{"compound": "BeAg2GeS4", "space_group": "I-42m", "method": "LDA", "remark": "doubtful", "average electronic part of the relative permittivity": 8.295, "direction-averaged n(0)": 2.880}
{"compound": "hexagonal FeGe", "space_group": "P6/mmm", "system": "-3.6% uniaxial strain along [1-100], other dimensions held", "method": "rev-vdW-DF2", "D(E) averaged from about 0.2 eV below to about 0.2 eV above EF [states/eV per atom]": 0.790, "spin polarization P close to the Fermi level [%]": -53.49, "largest local magnetic moment (spin contribution) [μ_B]": 1.553, "lab value": "unstrained FeGe (hexagonal, P6/mmm): ordered moment = 1.67 μB (for Fe, 4.2 K)"}
{"compound": "NiAs-type scandium monotelluride", "space_group": "P6_3/mmc", "system": "[11-20] axis strained uniaxially by +1.5%", "method": "PET-MAD-S 1.6 (machine-learned potential)", "strain-induced change in total energy [meV per atom]": 1.073, "stress along the uniaxial loading direction (positive for tension) [GPa]": 0.864}
{"compound": "MgCd2ZnSe4", "space_group": "R3m", "method": "M06-2X", "computed lowest direct bandgap [eV]": 4.382}
{"compound": "BaSr2Cd", "space_group": "I4/mmm", "method": "PET-OMat-S (machine-learned potential)", "lowest optical phonon frequency at Γ (imaginary shown as negative) [cm⁻¹]": 37.25}
{"compound": "VSb4", "space_group": "C2/c", "method": "r²SCAN", "remark": "doubtful: it relaxed to a cell whose proportions differ from the given one's by over 8%", "magnetic moment [μB per atom]": 0.58}
{"compound": "Na2HOCl", "space_group": "P2_1/m", "method": "GGA-PBEsol", "remark": "doubtful", "harmonic mean of the directional hole effective masses [mₑ]": 2.054}
{"compound": "AlInN2", "space_group": "P-4m2", "system": "+2% uniaxial strain along [100]", "method": "SOGGA11", "computed bandgap energy [eV]": 1.23, "lab value": "Al0.5In0.5N (alloy, wurtzite, P63mc): optical gap = 2.56 eV (film, sputtered on sapphire, degenerate n-type 10^20-10^21 cm-3, Burstein-Moss shifted)"}
{"compound": "CoZnSb", "space_group": "F-43m", "method": "MACE-MPA-0 (machine-learned potential)", "lowest optical phonon frequency at Γ (imaginary shown as negative) [cm⁻¹]": 138.9}
{"compound": "Ga5AlSb6", "space_group": "P3m1", "method": "DD-RSH-CAM", "computed lowest direct bandgap [eV]": 0.802}
{"compound": "SrH2SnO2BrCl", "space_group": "Cm", "method": "r²SCAN", "static relative permittivity": 12.9}
{"compound": "MgPb2Se3", "space_group": "P-3m1", "method": "HSE06", "computed bandgap energy [eV]": 0.86}